First-principles data

near-interface Ga vacancy, SiO2 on (1-100) GaN, 6.3 Å into the GaN from interface 1, at a site bonded to 4 N by DFT-HSE06 (remark: one site in one model; this method missed its lab check) => E_T,vert(0→-1) − E_V(GaN) 1.99 eV, relaxation energy after the vertical transition from charge 0 to -1 0.54 eV, E_T,vert(-1→0) − E_V(GaN) 0.95 eV, relaxation energy after the vertical transition from charge -1 to 0 0.49 eV, mass-weighted displacement ΔQ between charge states 0 and -1 2.0 amu^½ Å